DFT results

According to r²SCAN+U, ferrous pseudobrookite (FeTi2O5) has a calculated E_g of 1.46 eV.

At the RPA, on RPBE's structures level, a (001) slab of YCuSb2 (P4/nmm) shows a RPA adsorption energy of OH of -1.76 eV.

According to r2SCAN, Pt2Ge5 (C2/c) has a total magnetic moment per atom of 0.00 Bohr magnetons per atom.

At the r2SCAN level, HfZr2N4 (Pnma) shows a shear elastic modulus of 127 GPa and a tensile modulus of 321 GPa.

According to r2SCAN, a (0001) slab of MnAl5 (P-62m) has a DFT-r2SCAN adsorption energy of atomic fluorine of -1.399 eV.

At the r2SCAN level, Rb2WF6 (P-3m1) shows a density of 5.20 g/cm^3, an E_hull (compound itself excluded from the hull) of 30 meV per atom and a cohesive energy (E_coh) of 4.54 eV/atom.

According to r²SCAN+rVV10, the neutral Te vacancy in Ag2CuSbTe4 (I-42m) (Te-rich conditions) has a ΔE_f of 0.43 eV.

According to r2SCAN, SrLaAl (P63/mmc) has a shear elastic modulus of 26 GPa and a tensile modulus of 62 GPa.

At the r2SCAN level, tetragonal pentamolybdenum trisilicide (I4/mcm) shows a calculated E_g of 0.00 eV. Experimentally, it has a band gap of 0 eV (metallic, no gap).

According to r²SCAN+rVV10, Ti5Sb3 (P63/mcm) has an elongation of the equilibrium morphology of 1, a flatness of the crystal's equilibrium form of 1.24, a Wulff-averaged surface energy of 1.343 J/m^2 and an E_form (5 nm NP) of -0.364 eV/atom.

At the r2SCAN level, a (110) slab of Co2TiSn (P4/mmm) shows a work function Φ of 4.36 eV.

At the r²SCAN+rVV10 level, Mg2SnSiP4 (I-4) shows an average volume per atom of 22.7 A^3/atom.

According to HSE06, Mg2ZnSeS2 (Cmc21) has a calculated E_g of 3.86 eV.

At the r²SCAN+rVV10 level, CaGa4O7 (C2/c) shows a calculated smallest direct gap of 3.30 eV.

At the r2SCAN level, a (301) slab of Ti4Ni4Ge7 (I4/mmm) (non-spin-polarized) shows a work function Φ of 4.66 eV.

At the r2SCAN level, Hf3MnRu4 (P4/mmm) shows a max. atomic moment of 3.93 μ_B, a spontaneous magnetization of 0.00 T, a Fermi-level spin polarization magnitude of 0.00 % and an energetic preference for ferromagnetism over the lowest-lying alternative ordering of -19 meV per magnetic atom.